First-principles data

[RPBE on rescaled r²SCAN geometries] TiAl (P4/mmm, tetragonal), freestanding 0.69-nm-thick (111)-oriented thin film, slab of 3 atomic layers, Miller indices based on the 4-atom cell (remark: functionals differ widely on its moments): largest atomic magnetic moment = 0.71 μB, lowest atomic magnetic moment (negative if opposed to the largest) = -0.01 μB, net sum of the atomic magnetic moments (per 6-atom cell) = 1.59 μB